Calculated properties

Crystal; Space group; System; Method; Shortest In–In distance [angstrom]
InAg8Te6; P1, No. 1; far pair; DFT-PBEsol; 4.696